| Compound | Space group | Case | Functional | Remark | Result |
|---|---|---|---|---|---|
| NbB₂ (niobium diboride) | P3̄m1 | point defect Ge_Nb, 1 out of 18 | r2SCAN+D3(BJ) | - | density of states N(E) averaged over approximately EF ± 0.4 eV 0.309 states/eV per atom |
| YbZn₁₁ | I4₁/amd | neutral point defect Yb_Zn (site 1 of 3), 24-atom supercell, Yb-rich conditions | r²SCAN | doubtful | energy of formation 0.0 eV |
| BaNiF₆ (barium hexafluoronickelate(IV)) | R3̄m | - | r2SCAN+rVV10 | - | ΔHf -2.8 eV/atom |
| ZnSiO₃ (zinc metasilicate) | Ibam | point defect Ga_Si, 1 out of 12 | HSE06 | - | theoretical maximum gap around the Fermi energy 4.550 eV; theoretical HOMO-LUMO gap 0.667 eV; net spin magnetic moment per cell 1 μ_B; largest local spin magnetic moment μ_spin 0.408 μ_B |
| Pd₁₃Ag₃ | Amm2 | point defect Li_Pd (site 5 of 7), 1 out of 26 | HSE06 | doubtful: it includes the strain energy of another functional's geometry | substitutional energy -1.2 eV |
| Lu5Ir2 | C2/c | (001) surface, 10.4 Å film | BLYP | - | work function 2.5 eV |
| La₄GeSb | - | (001)-oriented film, film thickness ~9 Å, plane indexed on the ordered lattice | vdW-DF3-opt2 | - | density of states N(E) averaged over approximately EF ± 0.2 eV 1.456 states/eV per atom |
| (112̄0) TlPtAsO₆ surface | P312 | slab thickness = 7.6 Å | LDA | - | EA 6.7 eV |